First-principles data

According to r2SCAN, CaPdPtGa<sub>2</sub> in P4/nmm (remark: metallic, and in good metals electrons carry most of the heat) has a bulk over shear modulus of 5.82, a longitudinal sound speed of 3.79 km/s, a transverse sound speed of 1.41 km/s, a mean sound speed of 1.61 km/s, a Debye temperature of 180 K and a minimum lattice thermal conductivity of 0.52 W/(m K). At the r2SCAN level, Zn<sub>3</sub>OF<sub>4</sub> in Cc shows a bulk over shear modulus of 3.83, a longitudinal sound speed of 5.21 km/s, a transverse sound speed of 2.29 km/s, a mean sound speed of 2.59 km/s, a Debye temperature of 340 K and a minimum lattice thermal conductivity of 1.1 W/(m K).